Q: What does HSE06 hybrid DFT give for a Li–Ge defect pair (LiGa–GeGa) in GaN (charge 0, spin 1/2, about Cs symmetry, nucleus: Ga with 4 N at 1.93 to 1.95 Å, 1.94 Å from the atom with the most spin) (remark: the isotropic part lacks core polarization)?
A: The principal ⁶⁹Ga hyperfine value (smallest in size) is -95.3 MHz, the principal ⁶⁹Ga hyperfine value (middle in size) is -95.9 MHz and the principal ⁶⁹Ga hyperfine value (largest in size) is -97.8 MHz.